First-principles data

formula & space group & system & functional & remark & result \\
\hline
180° ferroelectric domain wall lying in the (31$\bar{4}$0) plane of wurtzite InN & - & an IDB* with a kink every 3½ cells, whose step moves those kinks & r2SCAN+rVV10 & not checked against measurements; one structure has almost no gap; small changes of the gap are unreliable & computed band gap (of a single domain, on the supercell's k-mesh) 0.07 eV; computed band gap (with the walls, on the supercell's k-mesh) 0.09 eV; valence band edge relative to a single domain's 0.01 eV; conduction band edge relative to a single domain's 0.02 eV \\
Cu$_{3}$Sn & P6$_{3}$/mmc, #194 & - & r2SCAN + Boltzmann transport & this method missed its lab check & phonon-limited resistivity at 295 K (along a) 7.56 μΩ cm; phonon-limited resistivity at 295 K (along c) 6.35 μΩ cm; phonon-limited resistivity at 295 K (averaged over directions) 7.10 μΩ cm \\
a parallel bilayer of MoSe2 sliding from AbA BcB to AbA CaC stacking & - & at -4% biaxial strain, sites lettered from the bottom, anions in capitals & rev-vdW-DF2 & not checked against measurements & lattice constant (fixed at the lone layer's with this strain) 3.162 Å; change in the electrostatic potential step (vacuum above minus below) 75.9 mV; switchable 2D polarization (half the magnitude of the change in the vertical dipole per area) 0.336 pC/m; 2D elastic constant C11 of one layer 157.4 N/m; 2D elastic constant C12 of one layer 31.5 N/m \\
amorphous In-Ga-Zn oxide (In:Ga:Zn = 1:4:1) & - & Ga atom (bonded to 5 O and 1 H; to 6 O without the defect; 1.99 Å from the defect) at an O vacancy holding one H (charge +1; as H on metal; the missing O was bonded to 3 Ga; nearest metals Ga at 1.8 Å, Ga at 2.0 Å, Ga at 2.1 Å, Ga at 2.8 Å and Ga at 3.4 Å) & DFT (r2SCAN) & not checked against measurements; a learned potential made the glass; without the cell's charged background, about 0.2 eV higher per unit of positive charge; with the core hole its sign may differ & initial-state Ga 1s binding-energy shift (relative to its element's mean in the defect-free film) 0.17 eV; initial-state Ga 1s binding-energy shift (relative to the same atom without the defect) 0.51 eV \\
WF6 adsorbed on bare Al(111) & - & coverage 0.91 per nm², intact & rev-vdW-DF2 & the same calculation in r2SCAN+rVV10 missed its lab check; partly dissociated, with a bond stretched by over 18%; at best metastable, as a reacted form is lower in r2SCAN+rVV10 & adsorption energy (negative if bound) -1.20 eV \\
InP & - & As-on-In substitution (As$_\text{In}$) & r2SCAN+rVV10 with HSE06 band edges & - & highest stable charge 2 e; lowest stable charge 0.00 e \\
breakdown of Al(CH2CHCH2)Cl2 already adsorbed on Al/Co-terminated CoAl(110) into AlCl2* and CH2CHCH2* & - & - & r2SCAN+rVV10//rev-vdW-DF2 & this method puts whole depositions too far uphill; the slab's lower magnetic state isn't used & reaction energy (each species adsorbed separately) -0.21 eV \\
Al-terminated RuAl(100) with one Ru atom 1.3 Å below the surface replaced by Ga & - & - & BEEF-vdW on rescaled rev-vdW-DF2 geometries & the same calculation in rev-vdW-DF2 missed its lab check on pure metals & substitution energy (Ga taken from gaseous GaH3 minus 3/2 H2, Ru returned to solid Ru) 0.12 eV; segregation energy (from the like site 4.3 Å deep, negative if this site is favored) 0.98 eV \\
freestanding (001)-oriented tetragonal HfO$_{2}$ (P42/nmc) thin film with a thickness of 6 cation layers & - & indexed on a 3.6 × 3.6 × 5.2 Å cell, with 2 × (O added as a peroxide) on each face per 25 Å² cell & r2SCAN+rVV10 & the same calculation in HSE06 missed its lab check; it may have no barrier to the lower form; only metastable; the k-mesh can miss a band edge & ionisation energy (from the bulk band edge, face with the higher vacuum level) 9.41 eV; ionisation energy (from the bulk band edge, face with the lower vacuum level) 7.87 eV \\
NH3 adsorbed on zinc-blende ZnS(110), with one H2S for each top Zn, a third of them split into SH and H & - & coverage 0.82 per nm², intact & r2SCAN+rVV10 & the surface is metastable, as it has a lower form; at best metastable, as a reacted form is lower in r2SCAN+rVV10 & shortest hydrogen bond (S-H···N, from the surface's H to the acceptor) 1.73 Å; largest change in N-H bond length on adsorption 0.004 Å \\
polar orthorhombic (Pca21) Hf0.5Zr0.5O2 with uncompensated vacancies on 6.25% of the O sites & - & stress-free, one quasi-random Hf16Zr16O60 cell, single domain, axis 1 the long one and 3 along the polarization as counted from fluorite & DFT-LDA & not checked against measurements & piezoelectric constant d33 -7.8 pm/V; piezoelectric constant d31 0.5 pm/V; piezoelectric constant d32 -1.7 pm/V; piezoelectric constant d15 -1.5 pm/V; piezoelectric constant d24 8.0 pm/V; piezoelectric constant d33,f of a clamped film (along c) -8.27 pm/V \\
amorphous In-Ga-Zn oxide (In:Ga:Zn = 2:1:3) & - & O atom (of a hydroxyl; neighbours Zn at 1.97 Å (which has 4 O), Ga at 2.18 Å (5 O), In at 2.26 Å (6 O); H at 1.009 Å; 1.01 Å from the defect) at interstitial H (charge -1; as a hydroxyl; nearest metals Ga at 2.4 Å, Zn at 2.5 Å, Zn at 2.5 Å, In at 2.5 Å and Zn at 2.6 Å) & LAK on r2SCAN geometries & such values missed their lab check; a learned potential made the glass; it may ionize in a larger cell; metals trap two of the electrons, and in HSE06 such forms are almost never as stable as charge +1; includes a lasting rearrangement of the glass & quadrupole coupling C_Q of ¹⁷O -3.98 MHz; field-gradient asymmetry η 0.48 \\